According to r²SCAN+rVV10//rev-vdW-DF2, the reaction HfCp(NH)Cl3* → Hf(HCl)CpNCl2* on Hf/N-terminated HfN(100) (remark: this method puts whole depositions too far uphill; an adsorbate's ring lies on the surface, and has nearly left its metal) has a ΔrE for separately adsorbed species of 2.71 eV.

According to r²SCAN+rVV10, an As_2O≡Ga• centre near the interface of Al2O3 on Ga-terminated GaAs(001) (0.8 Å into the GaAs from interface 1, the upper cation-terminated (001) face of GaAs against Al2O3, total charge 0, reaction: among the atoms of Ga-H + HF, a step that breaks Ga-H, Al-O, Al-O, O-Al and F-H and forms Ga-O, O-Al, O-Al, Al-F, Al-F, Al-O, Al-O and H-H) (remark: one path at one site in one model; a more direct path may be much lower; not checked against measurements) has a transition-state energy relative to the isolated neutral passivated site and gas-phase HF of 0.63 eV.

At the r²SCAN+rVV10//rev-vdW-DF2 level, TaCl5(ads) → TaCl4(ads) + Cl(ads) on Al3Ta(110) (Al termination, Al precoverage 17.2 nm⁻²) (1.4 nm² cell) (remark: the same calculation in rev-vdW-DF2 missed its lab check on clean surfaces' barriers; an adsorbed state may be short-lived; no saddle was found on the path) shows a forward barrier on the proposed reaction coordinate, measured from the adsorbed reactant of 0.18 eV.

At the RPBE-D3//r²SCAN+rVV10 level, F2/bixbyite-In2O3(111) (clean surface) (coverage 0.56 per nm², intact) (remark: not checked against measurements; at best metastable, as a reacted form is lower in r2SCAN+rVV10) shows an energy of adsorption, negative when adsorption is favorable of -0.24 eV.

At the transition-state theory with Eckart tunneling on PW6B95-D3(BJ)//ωB97X-D3(BJ) level, the ligand-exchange pathway from SiHCl3 + SnCl4 to SiCl4 + SnHCl3 in the gas phase (remark: not checked against measurements) shows a log10 k at 100 °C (high-pressure limit, k in cm³ molecule⁻¹ s⁻¹) of -34.5, a log10 k at 200 °C (high-pressure limit, k in cm³ molecule⁻¹ s⁻¹) of -30.4, a log10 k at 300 °C (high-pressure limit, k in cm³ molecule⁻¹ s⁻¹) of -27.7 and a log10 k at 400 °C (high-pressure limit, k in cm³ molecule⁻¹ s⁻¹) of -25.8.

At the HSE06 on r²SCAN geometries level, an In atom (bonded to 6 O; 3.52 Å from the defect) at interstitial H (charge -1; as H on metal; nearest metals Zn at 1.7 Å, Zn at 1.7 Å, Zn at 2.1 Å, In at 3.4 Å and Zn at 3.5 Å) in amorphous InZnO_x (In/Zn = 1/1) (remark: such values missed their lab check, which had only other elements; a learned potential made the glass; usually not the lowest form at this charge; includes a lasting rearrangement of the glass) shows a nuclear quadrupole interaction constant C_Q(¹¹⁵In) of 257 MHz.

At the rev-vdW-DF2 level, the band of the antisymmetric Si-O stretch of O bonded to two Si (one mode per cell) at the reacting site after the step O-H* + SiMe3(NC4H8) → O-SiMe2(NC4H8)* + CH4 on amorphous SiO2 surface with 4.1 OH groups per nm² (1.5 nm² cell) (remark: one small patch, and a learned potential made the glass; the product may have lower forms) shows an average interatomic distance in the bonds that stretch of 1.631 Å.

At the rev-vdW-DF2 level, HCOO adsorbed on Ir(111) precovered with 1.9 (EtCp) per nm² (1.61 nm² cell) shows an adsorbate net charge from Bader charge analysis of -0.57 e, an adsorption-induced work function shift Δφ of 0.03 eV and a maximum harmonic vibrational wavenumber of the adsorbate of 2919 cm-1.

According to r²SCAN-D4/SMD//B3LYP-D4, the aqueous cleavage of the Si-H bond of SiH(CH3)2-H (a cluster model of hydrogen-rich SiC or SiCO) by water (3 further explicit waters, in pure water, direct path with no adduct) (remark: this method missed its lab check; the change with temperature is unreliable) has a per-bond log10 TST rate (rate in s⁻¹) in water alone at T = 80 °C of -7.6 and a per-bond log10 TST rate (rate in s⁻¹) in water alone at T = 160 °C of -5.4.

At the rev-vdW-DF2//r²SCAN+rVV10 level, the etch step (*N)2(*NH)Si(NH2) + HF(g) + H2O(g) → (*N)2SiF(NH2)···*NH2 + H2O(g) (HF adding across the Si-N back bond (to *NH), with H2O as the proton's relay) on β-phase Si3N4(0001) with mixed surface termination, 6.0 NH2 plus 6.0 NH per nm² (1.50 nm² cell) (remark: r2SCAN+rVV10 missed its lab check on barriers; a better way to the gas may need less; a lower path may exist) shows a max_(i<j) (Ej − Ei) along the reaction path, including desorption of 1.91 eV.

At the TASK level, N_i close to the Si(001)–Si4O5N2 boundary (1.5 Å into the Si from interface 2, bonded to 3 Si at charge +1, bonded to 2 Si at charge -1) (remark: one site in one model; shallow levels aren't counted; includes a wider rearrangement of the stack; its rebonding leaves an atom further out short of a bond; the defect moves or rebonds away from this site) shows a stable defect charge at EF − EV = 0, with EV that of Si of 1 e and a charge state of lowest formation energy at the Si conduction band minimum of -1 e.

According to DD-PBE0 on HSE06 geometries, the (Sr_{Hf} + Ta_{Hf}) complex in o-HfO2 (No. 29) (charge -2, spin 1/2, about C1 symmetry, nucleus: Ta with 7 O at 1.90 to 2.30 Å, part of the defect and with the most spin) (remark: the electron may be partly the host's own) has a N↑ − N↓ in the atom's Voronoi cell of 0.703 electrons.

According to rev-vdW-DF2, MoOBr/Mo5Si3(110) (Si-terminated) (remark: this method missed its lab check on binding energies) has a ΔG of adsorption at 200 °C and a pressure of 10 Pa, harmonic adsorbate model of -3.64 eV, a ΔG of adsorption at 300 °C and a pressure of 10 Pa, harmonic adsorbate model of -3.34 eV and a ΔG of adsorption at 400 °C and a pressure of 10 Pa, harmonic adsorbate model of -3.04 eV.

At the LDA level, a bilayer of HfSSe (Se-Hf-S from the bottom) on ZrS2 in AbC BaC stacking (sites lettered from the bottom, anions in capitals, strained to a common lattice) (remark: not checked against measurements) shows an absolute VBM position (referenced to the vacuum above) of -5.794 eV and a conduction band minimum relative to the top vacuum level of -5.581 eV.

At the LAK on r²SCAN geometries level, a Ga atom (bonded to 4 O; 3.38 Å from the defect) at an O vacancy with two H 4.0 and 5.8 Å away (charge +2; as one H on metal and a hydroxyl; the missing O was bonded to 3 Ga; the metals nearest to the vacant site are Ga at 2.1 Å, Ga at 2.2 Å, Ga at 2.6 Å, Ga at 2.8 Å and Ga at 3.0 Å) in amorphous InGaO_x (In/Ga = 1/5) (remark: such values missed their lab check; a learned potential made the glass; includes a lasting rearrangement of the glass) shows a ⁷¹Ga NMR quadrupolar coupling parameter C_Q of 12.1 MHz.

According to PBEsol on HSE06 geometries, the (Al_{Zr} + N_{O}) complex in m-ZrO2 (charge +3, spin 1/2, on the O site with 3 Zr at a mean 2.09 Å, about C1 symmetry, nucleus: Zr with 7 O at 2.07 to 2.31 Å, 3.23 Å from the atom with the most spin) has a ⁹¹Zr quadrupole coupling constant CQ of -44.7 MHz and a N↑ − N↓ in the atom's Voronoi cell of 0.015 electrons.

At the optB86b-vdW on r²SCAN geometries level, vacancy-mediated Ir diffusion in orthorhombic ZrSi2 (No. 63) (on Zr's site, paired with a vacancy of Zr, axes c < a < b) (remark: the same calculation in r2SCAN missed its lab check; an upper bound) shows an activation energy for diffusion with a frozen-in vacancy concentration of 3.55 eV.

At the DD-r²SCAN level, the (Al_{Ge} + Al_{Ge}) complex in Ge-I (net spin 1 μB at charge -1 and 0 μB at charge -2) (remark: the pair isn't bound at some charges; from an extrapolated curve; such values missed their lab check) shows a relaxation energy in charge state -1, from the equilibrium geometry of charge state -2 of 0.11 eV and a Huang–Rhys factor for lattice relaxation after the charge-state change -2 → -1, evaluated in charge state -1 of 6.8.

At the r²SCAN+rVV10 level, one F atom on free-standing graphene with a six-atom hole (one ring) (remark: barely checked against measurements) shows an E_ads at the preferred site (vs. isolated atom, > 0 if bound) of 5.29 eV, an E(adsorbed) − E(sheet) − ½E(F2), deepest site of -4.45 eV and a deepest-site energy with respect to the adsorbed atom on the undefected layer of -3.78 eV.

At the HSE06-D3(BJ)//r²SCAN+rVV10 level, the ligand transfer F* + CF3COOH → CF3COO* + HF, which hands CF3COO to a top Zn atom (originally bonded to 4 F and 1 O) on fluorinated wurtzite ZnO(10-10), with 11.9 F per nm² (1.34 nm² cell) (remark: r2SCAN+rVV10 missed its lab check on barriers; a lower path may exist; the barrier may be largely the molecule's release from another site; the product has a lower form; the saddle may be that of another motion; the surface is metastable, as it has a lower form) shows a max_(i<j) (Ej − Ei) along the reaction path, including desorption of 0.83 eV.

According to PBEsol on r²SCAN geometries, vacancy-mediated Mo diffusion in cubic Al2Pt (No. 225) (on Al's site, paired with a vacancy of Al) has a Mo magnetic moment at the saddle point of 0.56 μB.

According to r²SCAN, an O atom (bonded to 1 In and 3 Zn; 3.38 Å from the defect) at an O vacancy holding one H (charge -1; as H on metal; the missing O was bonded to 1 In and 3 Zn; nearest metals In at 1.5 Å, Zn at 1.8 Å, Zn at 1.9 Å, Zn at 2.2 Å and In at 3.3 Å) in amorphous InZnO_x (In/Zn = 1/3) (remark: such values missed their lab check; a learned potential made the glass; it may ionize in a larger cell; metals trap two of the electrons, and in HSE06 such forms are almost never as stable as charge +1; the sign means little, as η is near 1) has an oxygen-17 quadrupolar coupling C_Q of 2.72 MHz and an asymmetry parameter of the nuclear quadrupole interaction of 0.93.

According to HISS, the point defect Sc_{Ti} in anatase TiO2 (No. 141) (net spin 0 μB at charge +1 and 1 μB at charge 0) (remark: the same atoms are lower as another defect; the spin is unsure; may be a broken-symmetry spin state; the carrier changes its orbital on the way; the host also self-traps holes; such barriers missed their lab check, and real ones can be far lower) has a Marcus barrier for valence-band hole capture by the 0 charge state of 0.02 eV.

At the optB88-vdW//rev-vdW-DF2 level, the reaction Rh(C2H4)2(acac)* → Rh(C2H4)(acac)* + C2H4* on Rh(211) precovered with 5.6 CH3 per nm² (1.78 nm² cell, acac: acetylacetonate) (remark: the same calculation in rev-vdW-DF2 missed its lab check on clean surfaces' barriers; DFT didn't follow the whole path; it binds differently on the clean surface) shows a difference in gas-referenced transition-state energy between the covered and clean surfaces (covered − clean) of 1.71 eV.

At the optB88-vdW//rev-vdW-DF2 level, SiH3N(CH3)2* → SiH2N(CH3)2* + H* on TaSi2(10-12), Si-terminated, 7.9 CH3O nm⁻² precoverage (1.53 nm² cell) (remark: the same calculation in rev-vdW-DF2 missed its lab check on clean surfaces' barriers; the layer has a lower arrangement that the search missed; the surface itself rearranges; counts from the reactant's rearranged layer; the top may be too high, as its layer is in a higher form than the reactant's; the search may have missed a lower arrangement of the layer; may include a further rebuilding of the surface) shows a TS energy vs. gas-phase reactant of 0.97 eV.

At the r²SCAN+rVV10 level, a single Ir atom adsorbed on Al(111) at a biaxial strain of −3% (remark: not checked against measurements) shows a lowest hopping diffusion barrier of 0.255 eV and an activation energy for adatom exchange with a surface atom of 0.502 eV.

According to r²SCAN-D4//ωB97X-D3(BJ), the reactant complex of the gas-phase abstraction Ru(CH2CHCH2)2(cod) + OH → Ru(cyclo[CH2CH2CHCHCH2CHCHCH])(CH2CHCH2)2 + H2O (doublet; cod: 1,5-cyclooctadiene) (remark: not checked against measurements) has an enthalpy at 298 K with respect to the infinitely separated reactants of -6.5 kJ/mol.

According to RPBE + harmonic transition-state theory on rescaled rev-vdW-DF2 geometries and vibrations, outward N diffusion at the (0001) facet of ferromagnetic Co (the most weakly bound atom of an adsorbed layer of 4.2 N atoms/nm² (2 per cell), with the others left on the surface, from its most stable site 2.15 to 4.3 Å deep to that up to 2.15 Å deep) (remark: not checked against measurements) has a log₁₀[k(200 °C)/s⁻¹] of -1.0, a log₁₀[k(300 °C)/s⁻¹] of 1.4 and a log₁₀[k(400 °C)/s⁻¹] of 3.2.

According to r²SCAN on r²SCAN+rVV10 geometries, a surface Mo atom (bonded to 10 Mo, and to 2 C and Co of the adsorbate; 0.1 Å below the adsorbate-free surface's top heavy atom; one of 2 alike) beside the adsorbed product of the step CCTBA → CO* + C11H10Co2O5* (CCTBA dissociates at its Co-C bond) on bare Mo(110) (coverage 0.89 per nm²) (remark: the product may have lower forms) has an atoms-in-molecules (AIM) charge on Mo in the ground state of 0.35 e, a Bader charge on Mo in the core-hole state, including the charge of the hole of -0.13 e and a spread of the Mo 3d5/2 initial-state shifts across like atoms (highest minus lowest) of 0.31 eV.

At the optB88-vdW//rev-vdW-DF2 level, the reaction HI* + O* → OH* + I* on Al-terminated D023-ZrAl3(110) (remark: not checked against measurements) shows a ΔrE for separately adsorbed species of -1.32 eV.

According to DD-r²SCAN, the point defect Cu_{Sn} in tetragonal rutile SnO2 (net spin 4 μB at charge +1 and 3 μB at charge 0, in a metastable form at charge 0) (remark: the spin is unsure; from an extrapolated curve; such barriers missed their lab check, and real ones can be far lower) has a height of the crossing point above the initial-state minimum in the configuration coordinate diagram, electron capture at q = +1 of 0.84 eV.

At the r²SCAN-D4/SMD//B3LYP-D4 level, aqueous-phase Ge-O bond scission by H3PO4 in the SiGe oxide model cluster Ge(OH)F2-OSiH3 (3 further explicit waters, etchant at 1 mol/L, associative path) (remark: this method missed its lab check; in ωB97M-V/SMD it lies below a neighboring minimum, so is no barrier from that side) shows a Gibbs free energy change at 25 °C from the isolated reactants to the third transition state (transfer of hydrogen) of -27.8 kJ/mol and a relative Gibbs energy of TS4 (hydrogen transfer, 25 °C, separated reactants taken as zero) of -14.1 kJ/mol.